DFT results

We ran GGA-PBEsol on a neutral Ge vacancy in TiPdGe (P-6m2) (36-atom cell, from the pure elements) and found that its formation energy is 3.0 eV.

We ran DFT-LDA on the Pb<sub>Ag</sub> defect (4-fold site) in Ag6 Al4 Y1 (P-6m2) (sublattice concentration 1/18) and found that its density of states within about 0.4 eV of the Fermi level is 0.286 states/eV per atom.